First-principles data

Si(CH₃)₄ + CH₃SH → Si(CH₃)₃(SCH₃) + CH₄ (gas-phase protonolysis) by transition-state theory with Eckart tunneling on CCSD(T)//ωB97X-D3(BJ) (remark: the same calculation in ωB97M-V missed its lab check on rates) -> log₁₀ of the second-order rate constant (cm³ molecule⁻¹ s⁻¹) in the infinite-pressure limit at 100 °C -46.4, log₁₀ of the second-order rate constant (cm³ molecule⁻¹ s⁻¹) in the infinite-pressure limit at 200 °C -39.6, log₁₀ of the second-order rate constant (cm³ molecule⁻¹ s⁻¹) in the infinite-pressure limit at 300 °C -35.1, log₁₀ of the second-order rate constant (cm³ molecule⁻¹ s⁻¹) in the infinite-pressure limit at 400 °C -31.9
gas-phase conversion of the N,N'-dimethylacetamidinate complex Rh(Me-amd)(CO)₂ to RhH(Me-amd)(OH)(CO)₂ by oxidative addition of H₂O, Me-amd: N,N'-dimethylacetamidinate by transition-state theory with Eckart tunneling on ωB97M-V//ωB97X-D3(BJ) (remark: this method missed its lab check on rates; may be far slower at low pressure) -> log₁₀ of the second-order rate constant (cm³ molecule⁻¹ s⁻¹) in the infinite-pressure limit at 100 °C -38.4, log₁₀ of the second-order rate constant (cm³ molecule⁻¹ s⁻¹) in the infinite-pressure limit at 200 °C -33.2, log₁₀ of the second-order rate constant (cm³ molecule⁻¹ s⁻¹) in the infinite-pressure limit at 300 °C -29.7, log₁₀ of the second-order rate constant (cm³ molecule⁻¹ s⁻¹) in the infinite-pressure limit at 400 °C -27.2
insertion channel of the gas-phase SiF₂ + SiCl(CH₃)₃ reaction leading to CH₃SiCl(CH₃)SiF₂CH₃ by transition-state theory with Eckart tunneling on r2SCAN-D4//ωB97X-D3(BJ) (remark: the same calculation in ωB97M-V missed its lab check on rates; may be far slower at low pressure) -> log₁₀ of the second-order rate constant (cm³ molecule⁻¹ s⁻¹) in the infinite-pressure limit at 100 °C -31.9, log₁₀ of the second-order rate constant (cm³ molecule⁻¹ s⁻¹) in the infinite-pressure limit at 200 °C -28.3, log₁₀ of the second-order rate constant (cm³ molecule⁻¹ s⁻¹) in the infinite-pressure limit at 300 °C -25.9, log₁₀ of the second-order rate constant (cm³ molecule⁻¹ s⁻¹) in the infinite-pressure limit at 400 °C -24.2
exchange reaction VCl₄(g) + SiH(CH₃)₃(g) → VHCl₃(g) + SiCl(CH₃)₃(g) by transition-state theory with Eckart tunneling on ωB97M-V//ωB97X-D3(BJ) (remark: not checked against measurements) -> log₁₀ of the second-order rate constant (cm³ molecule⁻¹ s⁻¹) in the infinite-pressure limit at 100 °C -25.1, log₁₀ of the second-order rate constant (cm³ molecule⁻¹ s⁻¹) in the infinite-pressure limit at 200 °C -22.9, log₁₀ of the second-order rate constant (cm³ molecule⁻¹ s⁻¹) in the infinite-pressure limit at 300 °C -21.4, log₁₀ of the second-order rate constant (cm³ molecule⁻¹ s⁻¹) in the infinite-pressure limit at 400 °C -20.3
gas-phase reaction of Zr(N(CH₃)₂)4 with SiH₄ to form Zr(N(CH₃)₂)3(SiH₃) and HN(CH₃)₂ by transition-state theory with Eckart tunneling on PBE0-D3(BJ)//ωB97X-D3(BJ) (remark: not checked against measurements) -> log₁₀ of the second-order rate constant (cm³ molecule⁻¹ s⁻¹) in the infinite-pressure limit at 100 °C -25.3, log₁₀ of the second-order rate constant (cm³ molecule⁻¹ s⁻¹) in the infinite-pressure limit at 200 °C -22.7, log₁₀ of the second-order rate constant (cm³ molecule⁻¹ s⁻¹) in the infinite-pressure limit at 300 °C -20.9, log₁₀ of the second-order rate constant (cm³ molecule⁻¹ s⁻¹) in the infinite-pressure limit at 400 °C -19.6
gas-phase ligand-transfer reaction leading from TaI₅ + Al(N(CH₃)₂)3 to Ta(N(CH₃)₂)I4 + Al(N(CH₃)₂)2I by transition-state theory with Eckart tunneling on ωB97M-V//ωB97X-D3(BJ) (remark: not checked against measurements; in ωB97M-V at 300 °C it's limited by collisions, so only an upper bound; one step's saddle wasn't found in DFT; overstated, as the saddle lies below the reactants) -> log₁₀ of the second-order rate constant (cm³ molecule⁻¹ s⁻¹) in the infinite-pressure limit at 100 °C -9.7, log₁₀ of the second-order rate constant (cm³ molecule⁻¹ s⁻¹) in the infinite-pressure limit at 200 °C -9.7, log₁₀ of the second-order rate constant (cm³ molecule⁻¹ s⁻¹) in the infinite-pressure limit at 300 °C -9.7, log₁₀ of the second-order rate constant (cm³ molecule⁻¹ s⁻¹) in the infinite-pressure limit at 400 °C -10.1
Ir(hfac)(CO)₂ + CH₄ → IrH(hfac)(CH₃)(CO)₂ (gas phase, oxidative addition), hfac: hexafluoroacetylacetonate by transition-state theory with Eckart tunneling on ωB97M-V//ωB97X-D3(BJ) (remark: this method missed its lab check on rates; may be far slower at low pressure) -> log₁₀ of the second-order rate constant (cm³ molecule⁻¹ s⁻¹) in the infinite-pressure limit at 100 °C -32.7, log₁₀ of the second-order rate constant (cm³ molecule⁻¹ s⁻¹) in the infinite-pressure limit at 200 °C -28.4, log₁₀ of the second-order rate constant (cm³ molecule⁻¹ s⁻¹) in the infinite-pressure limit at 300 °C -25.5, log₁₀ of the second-order rate constant (cm³ molecule⁻¹ s⁻¹) in the infinite-pressure limit at 400 °C -23.5
gas-phase oxidative addition of CH₃OH to MoI₄ to form MoH(CH₃O)I₄ by transition-state theory with Eckart tunneling on ωB97M-V//ωB97X-D3(BJ) (remark: this method missed its lab check on rates; spin-contaminated; needs a change of spin, so may be far slower; may be far slower at low pressure; a path in another spin may be far faster) -> log10 of the high-pressure-limit rate constant (cm³ molecule⁻¹ s⁻¹) for the singlet pathway at 100 °C -42.4, log10 of the high-pressure-limit rate constant (cm³ molecule⁻¹ s⁻¹) for the singlet pathway at 200 °C -36.3, log10 of the high-pressure-limit rate constant (cm³ molecule⁻¹ s⁻¹) for the singlet pathway at 300 °C -32.3, log10 of the high-pressure-limit rate constant (cm³ molecule⁻¹ s⁻¹) for the singlet pathway at 400 °C -29.4
the gas-phase protolysis SiH2I2 + HN(CH3)2 → SiHI2N(CH3)2 + H2 by transition-state theory with Eckart tunneling on CCSD(T)//ωB97X-D3(BJ) (remark: the same calculation in ωB97M-V missed its lab check on rates; its basis overbinds saddles with such heavy atoms, so the barrier is probably too low) -> log₁₀ of the second-order rate constant (cm³ molecule⁻¹ s⁻¹) in the infinite-pressure limit at 100 °C -30.5, log₁₀ of the second-order rate constant (cm³ molecule⁻¹ s⁻¹) in the infinite-pressure limit at 200 °C -27.4, log₁₀ of the second-order rate constant (cm³ molecule⁻¹ s⁻¹) in the infinite-pressure limit at 300 °C -25.2, log₁₀ of the second-order rate constant (cm³ molecule⁻¹ s⁻¹) in the infinite-pressure limit at 400 °C -23.6
gas-phase metathesis VOCl₃ + SiH₃N(CH₃)₂ → VO(N(CH₃)₂)Cl₂ + SiH₃Cl by transition-state theory with Eckart tunneling on ωB97M-V//ωB97X-D3(BJ) (remark: not checked against measurements) -> log₁₀ of the second-order rate constant (cm³ molecule⁻¹ s⁻¹) in the infinite-pressure limit at 100 °C -19.5, log₁₀ of the second-order rate constant (cm³ molecule⁻¹ s⁻¹) in the infinite-pressure limit at 200 °C -18.8, log₁₀ of the second-order rate constant (cm³ molecule⁻¹ s⁻¹) in the infinite-pressure limit at 300 °C -18.3, log₁₀ of the second-order rate constant (cm³ molecule⁻¹ s⁻¹) in the infinite-pressure limit at 400 °C -17.9
Zr(NH₂)Cl₃ + NH₃ → Zr(NH₂)₂Cl₂ + HCl (gas-phase protonolysis) by transition-state theory with Eckart tunneling on PBE0-D3(BJ)//ωB97X-D3(BJ) (remark: the same calculation in ωB97M-V missed its lab check on rates; a lower saddle may exist) -> log₁₀ of the second-order rate constant (cm³ molecule⁻¹ s⁻¹) in the infinite-pressure limit at 100 °C -25.2, log₁₀ of the second-order rate constant (cm³ molecule⁻¹ s⁻¹) in the infinite-pressure limit at 200 °C -22.8, log₁₀ of the second-order rate constant (cm³ molecule⁻¹ s⁻¹) in the infinite-pressure limit at 300 °C -21.1, log₁₀ of the second-order rate constant (cm³ molecule⁻¹ s⁻¹) in the infinite-pressure limit at 400 °C -20.0
exchange reaction WO₂Cl₂(g) + SiH₂I₂(g) → WO₂ClI(g) + SiH₂ClI(g) by transition-state theory with Eckart tunneling on ωB97M-V//ωB97X-D3(BJ) (remark: not checked against measurements) -> log₁₀ of the second-order rate constant (cm³ molecule⁻¹ s⁻¹) in the infinite-pressure limit at 100 °C -29.1, log₁₀ of the second-order rate constant (cm³ molecule⁻¹ s⁻¹) in the infinite-pressure limit at 200 °C -26.2, log₁₀ of the second-order rate constant (cm³ molecule⁻¹ s⁻¹) in the infinite-pressure limit at 300 °C -24.3, log₁₀ of the second-order rate constant (cm³ molecule⁻¹ s⁻¹) in the infinite-pressure limit at 400 °C -23.0